Calculated properties

## α-Al2O3, Ru in an interstitial position (Ru_i), charge 0, spin 1, about S6 symmetry, nucleus: Al with 6 O at 1.84 to 1.98 Å, 3.69 Å from the atom with the most spin, mean of 6 alike
DD-PBE0 on HSE06 geometries results
remark: the ground state is unsure
e²qQ/h of ²⁷Al: -5.37 MHz
integrated spin magnetization in the atom's Voronoi volume: 0.002 electrons

## AlN, O on the N site neighboring Si on the Al site (ON–SiAl), charge -1, spin 1/2, about Cs symmetry, nucleus: Al with 1 O at 1.82 Å and 3 N at 1.90 to 1.98 Å, 2.87 Å from the atom with the most spin, mean of 2 alike
DD-PBE0 on HSE06 geometries results
e²qQ/h of ²⁷Al: -3.73 MHz
integrated spin magnetization in the atom's Voronoi volume: 0.122 electrons